{"formula": "aqueous etch step in which acid hydrolysis with H₃O⁺ breaks the Si-N bond of SiF₂-NH in silicon nitride modeled as the ring cluster SiF₂NH(SiH₂NH)", "case": "direct mechanism with no adduct intermediate, 3 additional explicit waters, etchant concentration 1 mol/L", "xc": "ωB97M-V/SMD//B3LYP-D4", "remark": "this method missed its lab check; no saddle was found, so a constrained structure stands in for it", "Gibbs energy of the transition state relative to the separated reactants (Si-O forms, Si-N breaks and H transfer, 25 °C) [kJ/mol]": 40.3}
{"formula": "aqueous-phase H₂SO₅ oxidation of the Ge-H bond in the GeH₂(GeH₃)-H cluster model of Ge", "case": "3 extra waters included explicitly, relative to the preassociated etchant at 1 M, single-step oxidation path", "xc": "ωB97M-V/SMD//B3LYP-D4", "remark": "this method missed its lab check; probably too high, as this functional overestimates saddles with a long O-O bond", "Gibbs energy of the transition state relative to the separated reactants (Ge-O forms, H-O forms, Ge-H breaks, O-O breaks and H transfer, 25 °C) [kJ/mol]": 125.2}
{"formula": "wet-etch step in which aqueous OH⁻ breaks the W-O bond of the WO₃ cluster model WO₂(OH)-OWO₂OH", "case": "reactants plus 3 explicit H2O, etchant conc. 1 M, hydrolysis route", "xc": "LC-ωPBE-D3(BJ)/SMD//B3LYP-D4", "remark": "this method missed its lab check; the vibrations don't confirm a saddle; includes the metal's uptake of water; the metal may hold too few waters; forms with a further bridge, which can be much lower, were left out", "Gibbs energy of the transition state relative to the separated reactants (W-O breaks, 25 °C) [kJ/mol]": -78.0}
{"formula": "aqueous-phase hydrolysis of the W-O linkage by H₃O⁺ in the WO₂(OH)-OWO₂OH cluster representing WO₃", "case": "reactants plus 4 explicit H2O, etchant conc. 1 M, hydrolysis route", "xc": "LC-ωPBE-D3(BJ)/SMD//B3LYP-D4", "remark": "this method missed its lab check; the vibrations don't confirm a saddle; includes the metal's uptake of water; the metal may hold too few waters; forms with a further bridge, which can be much lower, were left out", "Gibbs energy of the transition state relative to the separated reactants (W-O breaks, 25 °C) [kJ/mol]": 6.9}
{"formula": "the aqueous cleavage of the Hf-O bond of Hf(OH)3-OTi(OH)3 (a cluster model of doped or mixed HfO2) by acid hydrolysis with H3O⁺", "case": "3 further explicit waters, etchant at 1 mol/L, hydrolysis", "xc": "PBE0-D3(BJ)/SMD//B3LYP-D4", "remark": "this method missed its lab check; includes the metal's uptake of water; the metal may hold too few waters; forms with a further bridge, which can be much lower, were left out", "Gibbs energy of the transition state relative to the separated reactants (Hf-O breaks, 25 °C) [kJ/mol]": 12.1}
{"formula": "the aqueous cleavage of the Sn-N bond of SnF3-NHSn(OH)3 (a cluster model of the oxidised surface of a nitride of Sn) by OH⁻", "case": "3 further explicit waters, etchant at 1 mol/L, hydrolysis", "xc": "LC-ωPBE-D3(BJ)/SMD//B3LYP-D4", "remark": "this method missed its lab check; no saddle was found, so a constrained structure stands in for it; includes the metal's uptake of water; the metal may hold too few waters; forms with a further bridge, which can be much lower, were left out", "Gibbs energy of the transition state relative to the separated reactants (Sn-N breaks, 25 °C) [kJ/mol]": -148.0}
{"formula": "aqueous-phase hydrolysis of the Sn-O linkage by H₃O⁺ in the Sn(OH)-OSnOH cluster representing SnO", "case": "reactants plus 3 explicit H2O, etchant conc. 1 M, hydrolysis route", "xc": "ωB97M-V/C-PCM//B3LYP-D4", "remark": "this method missed its lab check; no saddle was found, so a constrained structure stands in for it; includes the metal's uptake of water; the metal may hold too few waters; forms with a further bridge, which can be much lower, were left out", "Gibbs energy of the transition state relative to the separated reactants (Sn-O forms and Sn-O breaks, 25 °C) [kJ/mol]": -85.2}